tetragonal ZrGa2Al [I-4m2] | r2SCAN | Al NQCC (absolute value): 5.00 MHz | highest zero-field quadrupole resonance frequency of the Al nuclei: 1.50 MHz
CeRu4B4 [I41/acd] | r2SCAN | B NQCC (absolute value): 0.403 MHz | highest zero-field quadrupole resonance frequency of the B nuclei: 0.214 MHz
C15H13Cl2CoN5S [P-1] | r2SCAN+rVV10 | S NQCC (absolute value): 37.2 MHz | highest zero-field quadrupole resonance frequency of the S nuclei: 18.8 MHz
triclinic C14H16Cl2GaNP2S2 [P-1] | r2SCAN+rVV10 | Ga NQCC (absolute value): 9.53 MHz | highest zero-field quadrupole resonance frequency of the Ga nuclei: 5.46 MHz
monoclinic BeMoF5 [C2/c] | r2SCAN+U | Mo NQCC (absolute value): 0.650 MHz | highest zero-field quadrupole resonance frequency of the Mo nuclei: 0.194 MHz
hexagonal LiBaAs [P-6m2] | r2SCAN+rVV10 | Ba NQCC (absolute value): 57.3 MHz | highest zero-field quadrupole resonance frequency of the Ba nuclei: 28.7 MHz | Vzz(As): 2.11 ×10²¹ V/m² | asymmetry parameter of the electric field gradient at As: 0.00 | As NQCC (absolute value): 15.8 MHz | highest zero-field quadrupole resonance frequency of the As nuclei: 7.92 MHz
CoGaAlO4 [P4122] | r2SCAN+U | Ga NQCC (absolute value): 12.1 MHz | highest zero-field quadrupole resonance frequency of the Ga nuclei: 6.04 MHz | Vzz(Al): -0.71 ×10²¹ V/m² | asymmetry parameter of the electric field gradient at Al: 0.09 | Al NQCC (absolute value): 2.53 MHz | highest zero-field quadrupole resonance frequency of the Al nuclei: 0.759 MHz
rhombohedral Sr2Pd3Au [R-3m] | r2SCAN | Pd NQCC (absolute value): 189 MHz | highest zero-field quadrupole resonance frequency of the Pd nuclei: 56.5 MHz
tetragonal ZnAlSn2As4 [I-42m] | r2SCAN+rVV10 | Al NQCC (absolute value): 2.61 MHz | highest zero-field quadrupole resonance frequency of the Al nuclei: 0.784 MHz | Vzz(Sn): -2.61 ×10²¹ V/m² | asymmetry parameter of the electric field gradient at Sn: 0.00 | Vzz(As): -11.7 ×10²¹ V/m² | asymmetry parameter of the electric field gradient at As: 0.73
triclinic Ti6CoN [P-1] | r2SCAN | N NQCC (absolute value): 0.557 MHz | highest zero-field quadrupole resonance frequency of the N nuclei: 0.538 MHz
monoclinic Na2PuBr2Cl4 [C2/m] | r2SCAN+U | Br NQCC (absolute value): 111 MHz | highest zero-field quadrupole resonance frequency of the Br nuclei: 57.7 MHz | Vzz(Cl): 4.88 ×10²¹ V/m² | asymmetry parameter of the electric field gradient at Cl: 0.31 | Cl NQCC (absolute value): 9.64 MHz | highest zero-field quadrupole resonance frequency of the Cl nuclei: 4.90 MHz
tetragonal HfZrV2As2 [I4mm] | r2SCAN | Zr NQCC (absolute value): 24.4 MHz | highest zero-field quadrupole resonance frequency of the Zr nuclei: 7.33 MHz | Vzz(V): -2.89 ×10²¹ V/m² | asymmetry parameter of the electric field gradient at V: 0.24 | V NQCC (absolute value): 3.63 MHz | highest zero-field quadrupole resonance frequency of the V nuclei: 0.774 MHz
orthorhombic LaCoC2 [Amm2] | r2SCAN | Co NQCC (absolute value): 108 MHz | highest zero-field quadrupole resonance frequency of the Co nuclei: 22.9 MHz | Vzz(C): -3.16 ×10²¹ V/m² | asymmetry parameter of the electric field gradient at C: 0.95
monoclinic ZrSe2S [P21/m] | r2SCAN+rVV10 | S NQCC (absolute value): 2.88 MHz | highest zero-field quadrupole resonance frequency of the S nuclei: 1.64 MHz
rhombohedral SbS24Cl3 [R3m] | r2SCAN+rVV10 | Cl NQCC (absolute value): 38.9 MHz | highest zero-field quadrupole resonance frequency of the Cl nuclei: 19.4 MHz
InGa4Al [C2/m] | r2SCAN | Al NQCC (absolute value): 6.13 MHz | highest zero-field quadrupole resonance frequency of the Al nuclei: 1.73 MHz
trigonal CsYGeCl6 [P312] | r2SCAN+rVV10 | Cl NQCC (absolute value): 10.1 MHz | highest zero-field quadrupole resonance frequency of the Cl nuclei: 5.75 MHz
monoclinic Ca2La3Ni2 [C2/m] | r2SCAN | Ni NQCC (absolute value): 11.5 MHz | highest zero-field quadrupole resonance frequency of the Ni nuclei: 6.30 MHz
Mg6RuZn12 [R-3] | r2SCAN | Ru NQCC (absolute value): 53.2 MHz | highest zero-field quadrupole resonance frequency of the Ru nuclei: 15.9 MHz
hexagonal BaInSn [P-6m2] | r2SCAN | In NQCC (absolute value): 44.2 MHz | highest zero-field quadrupole resonance frequency of the In nuclei: 7.37 MHz | Vzz(Sn): -12.6 ×10²¹ V/m² | asymmetry parameter of the electric field gradient at Sn: 0.00
tetragonal AcRhSbO [P4/nmm] | r2SCAN | Sb NQCC (absolute value): 60.6 MHz | highest zero-field quadrupole resonance frequency of the Sb nuclei: 18.2 MHz | Vzz(O): 0.65 ×10²¹ V/m² | asymmetry parameter of the electric field gradient at O: 0.00 | O NQCC (absolute value): 0.405 MHz | highest zero-field quadrupole resonance frequency of the O nuclei: 0.121 MHz
orthorhombic CaNi5Ga2 [Immm] | r2SCAN | Ga NQCC (absolute value): 15.2 MHz | highest zero-field quadrupole resonance frequency of the Ga nuclei: 7.93 MHz
Sr2MgPtO6 [R-3] | r2SCAN | Mg NQCC (absolute value): 0.653 MHz | highest zero-field quadrupole resonance frequency of the Mg nuclei: 0.196 MHz | Vzz(O): 10.3 ×10²¹ V/m² | asymmetry parameter of the electric field gradient at O: 0.08 | O NQCC (absolute value): 6.38 MHz | highest zero-field quadrupole resonance frequency of the O nuclei: 1.91 MHz
orthorhombic Au8In2Al [Immm] | r2SCAN | Al NQCC (absolute value): 8.49 MHz | highest zero-field quadrupole resonance frequency of the Al nuclei: 2.31 MHz